Calculated properties

With r²SCAN+rVV10, we obtain for Ba3S2F2 in R-3m a theoretical least direct gap of 3.24 eV.
With r2SCAN meta-GGA, we obtain for Nb3Os2CuSn3 in Imm2 a volume of 19.6 Å³ per atom.
With DD-r²SCANH, we obtain for beta-Mg2P2O7 in C2/m a theoretical band gap of 9.91 eV.
With DFT (PBE), we obtain for Mo6Zr2Lu in No. 164 a net magnetic moment of 0.00 μB per atom.